| crystal | case | method | (Z*11 + Z*22)/2 of N, mean, with axis 3 along c [e] | mean Z*∥(N), parallel to c [e] |
|---|---|---|---|---|
| wurtzite GaN with Be on 25% of the cation sites and Zr on 25% of the cation sites | stress-free, one quasi-random Ga24Be12Zr12N48 cell | r2SCAN+rVV10 | -2.83 | -3.04 |